Simulation summary

We ran HSE06 on r²SCAN geometries on an O atom (neighbours Ga at 1.81 Å (which has 4 O), Zn at 1.99 Å (4 O), In at 2.04 Å (3 O); 2.85 Å from the defect) at an O vacancy holding one H (charge 0; as H on metal; the missing O was bonded to 2 In and 1 Ga; nearest metals Ga at 1.7 Å, In at 1.9 Å, Ga at 3.3 Å, In at 3.4 Å and Zn at 3.7 Å) in low-density a-InGaZnO4 (ρ = 4.75 g/cm³) (remark: not checked against measurements; a learned potential made the glass; this form is never the stable one in HSE06) and found that its ¹⁷O isotropic hfcc is -65.8 MHz, its smallest-magnitude principal value of the ¹⁷O hyperfine tensor is -50.7 MHz, its principal value of A(¹⁷O) with the second-largest magnitude is -51.4 MHz and its principal value of A(¹⁷O) with the largest magnitude is -95.2 MHz.
When t-Hf0.5Zr0.5O2:La (P42/nmc) with 12.5% La on the cation sublattice and 3.12% charge-compensating V_O on the O sublattice (epitaxially strained to the (111) plane of the polar phase at +2% biaxial strain, in its own lowest-energy orientation, single Hf14Zr14La4O62 SQS) is calculated with PBEsol (remark: not checked against measurements; the tetragonal cell is distorted, and is tetragonal only on average), the calculated band-gap energy (counting any defect levels) is 3.86 eV.
We ran PBEsol + Boltzmann transport with a constant mean free path on GeHfRu (space group P-62m, #189) (DFT-r2SCAN optimised crystal structure) (remark: not checked against measurements) and found that its three-axis average of the transverse orbital MR at a field-mean free path product of 100 T nm is 1.4 %, its three-axis average of the transverse orbital MR at a field-mean free path product of 1000 T nm is 55 %, its longitudinal orbital MR (three-axis average, field × mean free path = 100 T nm) is 0.56 % and its longitudinal orbital MR (three-axis average, field × mean free path = 1000 T nm) is 12 %.
We ran LDA on w-GaN ((0001) film, in-plane biaxial strain +2%, best (lowest) unconstrained path found for reversing P in 48 f.u.) (remark: not checked against measurements) and found that its switching barrier E_b is 115.0 meV per formula unit.
When wurtzite-type Al0.75Sc0.25N doped with calcium on 2.08% of the cation sites and oxygen on 2.08% of the anion sites (cell and ions relaxed to zero stress, single Al35Sc12CaN47O SQS cell) is calculated with PBEsol (remark: not checked against measurements), the cell parameter a is 3.237 Å and the c-axis lattice parameter is 5.003 Å.
We ran r²SCAN on HSE06 geometries on substitutional chlorine on the oxygen site neighboring an aluminum monovacancy in alpha-aluminum(III) oxide (charge -1, spin 1/2, about C1 symmetry, nucleus: O with 4 Al at 1.85 to 2.08 Å, 2.31 Å from the atom with the most spin) (remark: in a test radical the isotropic part was over 25% off the all-electron value) and found that its isotropic ¹⁷O hyperfine constant A_iso is -31.8 MHz and its ¹⁷O axial hyperfine parameter b with A∥ = a + 2b is -20.6 MHz.
When the reaction O-AlMe(OiPr)* + H2O → O-Al(OH)(OiPr)* + CH4 (co-reactant's ligand exchange; following O-H* + AlMe2(OiPr) → O-AlMe(OiPr)* + CH4; the grafted Al is bonded to one O and one OH of the surface) on hydroxylated (101) surface of α-cristobalite SiO2, 4.9 OH nm⁻², all single silanols (1.63 nm² supercell) is calculated with transition-state theory on ωB97M-V//r²SCAN+rVV10 with a CCSD(T) cluster correction (remark: r2SCAN+rVV10 missed its lab check on barriers; a lower path may exist), the log10(k/s⁻¹) from the adsorbed state at 300 °C is 2.1 and the log10(k/s⁻¹) from the adsorbed state at 400 °C is 3.8.
We ran r²SCAN on interstitial H in a non-crystalline In-Ga-Zn mixed oxide (In:Ga:Zn = 1:3:6 by moles of metal) (H in a hydroxyl, charge state q = +1, hydroxyl O attached to Ga at 1.86 Å and to Zn at 1.92 Å, next O 1.65 Å from this H) (remark: a learned potential made the glass; this method's wavenumbers just missed their lab check) and found that its O-H stretching mode frequency (harmonic) is 2924 cm-1, its interatomic distance of the O–H bond is 1.005 Å and its Bader charge on H is 0.63 e.
When a surface Ti atom (bonded to H and 7 Si, and to C and Al of the adsorbate; 0.1 Å above the adsorbate-free surface's top heavy atom) beside intact adsorbed AlMe2(OiPr) on clean C54-TiSi2(001) (surface coverage 0.64 nm⁻²) is calculated with PBEsol ΔSCF on r²SCAN+rVV10 geometries (remark: its lab check passed, but had no case like this; the thin slab distorts; the surface is metastable, as it has a lower form; its calibration, in a metal, may not carry over; a bond of the surface opens), the Ti 2p3/2 binding energy (referenced to the Fermi level, calibrated to one measured line) is 453.87 eV.
We ran r²SCAN+rVV10 on the removal of one surface atom as Al(g) on O-covered Al(110) at a coverage of 13.3 O atoms/nm², starting from the clean surface (0.90 nm² supercell) (remark: not checked against measurements; a rebuilt layer, which a real surface needn't reach; an upper bound) and found that its minimum removal energy over the sites sampled, any ligands coming from the surface is 4.59 eV.
We ran LAK on L21 AlNbRu2 (DFT-r2SCAN optimised crystal structure) (remark: its Fermi surface is small, so slight doping could change this greatly; it has a gap, or nearly one, in some functional, so may be no metal) and found that its G/A (ballistic) across (001) is 0.0160 ×10¹⁵ S/m², its G/A (ballistic) across (110) is 0.0164 ×10¹⁵ S/m² and its G/A (ballistic) across (111) is 0.0167 ×10¹⁵ S/m².
When V_O–F complex near the a-HfO2/a-InGaZnO4 interface (in the amorphous InGaZnO4, 1.0 Å away from interface 1) is calculated with HISS (remark: one site in one model; a metastable level in HSE06; the glass itself may hold the carrier; includes a wider rearrangement of the stack; the same calculation in HSE06 missed its lab check), the defect level (0/-1) above E_V of a-InGaZnO4 is 3.33 eV.